According to r2SCAN, the Sn–Mg complex (Sn_Ga–Mg_Ga) in zinc-blende gallium(III) arsenide (F4̄3m) (charge 0, atom: As with 2 Ga at 2.43 Å, 1 Mg at 2.55 Å and 1 Sn at 2.57 Å, 2.6 Å from the defect) has an As Bader charge q (ground state) of -0.90 e and a Δq_Bader(As) relative to the pristine bulk of -0.23 e.